Formula; Symmetry; System; Method; Result
CdMg2S2Te; Cmc21, orthorhombic; +4.5% biaxial strain in the (001) plane; PBEsol; "energy relative to the unstrained cell 23.47 meV/atom; mean in-plane stress, positive in tension 3.042 GPa"
Pt2Co3Fe3; Fmmm, orthorhombic; -1.5% biaxial strain in the (010) plane; EAM (force field); "energy relative to the unstrained cell 1.734 meV/atom; mean in-plane stress, positive in tension -1.720 GPa"
M-type lutetium tantalate; -; -1% biaxial strain in the (001) plane; PET-OMat-S (machine-learned potential); "energy relative to the unstrained cell 1.935 meV/atom; mean in-plane stress, positive in tension -2.594 GPa"
BiCuBaS3; P21/m, monoclinic; +1.5% uniaxial strain along [010]; MACE-MPA-0 (machine-learned potential); "energy relative to the unstrained cell 1.254 meV/atom; uniaxial stress, positive in tension 1.023 GPa"
Ga2S3; Cm; +0.8% uniaxial strain along [001]; PBEsol; "energy relative to the unstrained cell 0.077 meV/atom; uniaxial stress, positive in tension 0.266 GPa"
MnSeO4; Cmcm; -2.25% biaxial strain in the (001) plane, other dimensions held; CHGNet 0.3.0 (machine-learned potential); "energy relative to the unstrained cell 5.325 meV/atom; mean in-plane stress, positive in tension -2.963 GPa"
iridium (Ir); -; +4.5% shear strain between [110] and [001]; GFN1-xTB (tight binding); "energy relative to the unstrained cell 12.52 meV/atom; shear stress 5.274 GPa"
Ag2O3; Fdd2; +1% biaxial strain in the (100) plane; MACE-MPA-0 (machine-learned potential); "energy relative to the unstrained cell 0.853 meV/atom; mean in-plane stress, positive in tension 0.971 GPa"